Computed values

crystal; space group; system; theory; remark; result
MgSc2C; R-3m; -; HSE12s; -; "density of states within about 0.2 eV of the Fermi level 0.533 states/eV per atom; mean Fermi velocity 2.947 10⁵ m/s"
Nb2VTiO8; Immm; -; PBEsol; -; net moment 0.2 μB per atom
Al2Ru3Mo; P4/mmm; lattice parameters set to MoRu3Si2 values; HSE06; -; density of states within about 0.2 eV of the Fermi level 0.438 states/eV per atom
PtTiZrSe6; P3m1; -; rVV10; -; bulk modulus 41 GPa
Ga3AlN2Sb2; Cm; -; PET-OMAD-S (machine-learned potential); -; bulk modulus 41 GPa
Ru3WTi4; P4/mmm; -; r²SCAN; -; lowest optical phonon at the zone centre (negative if imaginary) 77.85 cm⁻¹
NiMoTi2; Fm-3m; lattice parameters set to Ti2MoAl values; r²SCAN; -; net moment 0.1 μB per atom
ScCo2In; Fm-3m; -; SevenNet-l3i5 (machine-learned potential); -; volume 15 Å³ per atom
TiZrN2; P4/mmm; -; LDA; -; volume 10 Å³ per atom
AgZn3Ca6Ba2; I4mm; -; r2SCAN+SOC; -; theoretical band gap 0.0 eV
Y2LaCu; P4mm; -; PBEsol; doubtful; "resistivity from phonons at 300 K (in the basal plane) 72.88 μΩ cm; resistivity from phonons at 300 K (along c) 144.2 μΩ cm; electron-phonon coupling constant λ 1.037; electrons' mean free path at 300 K 1.490 nm"
Mg2Lu2Zr; I4/mmm; -; r²SCAN; -; lowest optical phonon at the zone centre (negative if imaginary) 70.55 cm⁻¹